DFT results

When a CrWSi₄(100) slab (Cmmm) (8.9 Å film) is calculated with PBE (remark: doubtful), the WF is 4.45 eV.
When a bcc indium(001) slab (9.5 Å film) is calculated with PBE, the WF is 3.82 eV. In the lab, In (tetragonal, In type, I4/mmm) shows a work function of 4.08 eV.
We ran LDA on an AlZnPdSc(110) slab (F-43m) (6.8 Å film) and found that its WF is 3.84 eV.
We ran PBE on a PtLi(11-20) slab (P-6m2) (4.1 Å film) and found that its WF is 4.06 eV.
When a (100) slab of zirconium silicon selenide (ZrSiSe) (P4/nmm) (12.6 Å film) is calculated with WC, the WF is 4.56 eV.
We ran PBEsol on a delta-tungsten mononitride(11-20) slab (P-6m2) (5.7 Å film) and found that its WF is 4.51 eV. In experiments on WN (phase not stated), the work function is 5 eV.
We ran vdW-DF on a PdTiSi₂(100) slab (Pmn2₁) (5.9 Å film) and found that its WF is 4.50 eV.
When a (001) slab of nickel (Ni) (5.3 Å film) is calculated with r²SCAN, the WF is 4.96 eV. Measurements on it find a work function of 5.22 eV ((001) face).
We ran PBE on a W₂TaN₃(11-20) slab (P-6m2) (5.8 Å film) and found that its WF is 4.50 eV.
When a Mo₆W(100) slab (C2/m) (9.0 Å film) is calculated with r²SCAN, the WF is 3.98 eV.
When a NiCo(10-10) slab (R-3m) (5.6 Å film) is calculated with PBEsol, the WF is 4.81 eV.
We ran PBE on a 2D form of SnVSe₃S and found that its WF is 5.38 eV.
We ran PBEsol on a thin (001)-oriented layer of dicopper antimonide (Cu₂Sb) (about 12 Å thick) and found that its WF is 4.61 eV.
We ran r²SCAN on a (001) slab of copper (Cu) (10.9 Å film) and found that its WF is 4.55 eV. When the (001) surface of Cu (Fm-3m) is measured, the work function is 4.6 eV (single crystal, (001) face).
We ran PBE on a MnP-type palladium monogermanide(001) slab (9.3 Å film) and found that its WF is 4.25 eV.
When a NbTiO₄(100) slab (P-42₁m) (7.0 Å film) is calculated with LDA, the WF is 4.74 eV.